## otherwise H-covered Si(001) with a (2×1) reconstruction, reaction SiCl4(g) → SiCl3* + Cl* (dissociative adsorption; SiCl3 goes to the Ge atom and Cl to the Si atom) at the two atoms of one dimer (bare Si and bare Ge), surface cell area 2.36 nm²
transition-state theory on r2SCAN+rVV10 results
remark: this method missed its lab check on barriers
log10(k/s⁻¹) from the adsorbed state at 800 °C: 10.2
log10(k/s⁻¹) from the adsorbed state at 1000 °C: 10.5

## biaxially strained H-covered Si(001)-(2×1), ε = −3.0%, reaction H* + H* → H2(g) (recombinative desorption; both atoms leave one Si atom) with both atoms from the first of two neighbouring top atoms that aren't dimerised (SiH-H and SiH-H), surface cell area 2.22 nm²
transition-state theory on ωB97M-V//r2SCAN+rVV10 with a CCSD(T) cluster correction results
remark: r2SCAN+rVV10 missed its lab check on barriers
decadic logarithm of the kinetic constant for passing over the barrier, k in s⁻¹, at 400 °C: -1.3
decadic logarithm of the kinetic constant for passing over the barrier, k in s⁻¹, at 600 °C: 2.5
decadic logarithm of the kinetic constant for passing over the barrier, k in s⁻¹, at 800 °C: 4.8
decadic logarithm of the kinetic constant for passing over the barrier, k in s⁻¹, at 1000 °C: 6.4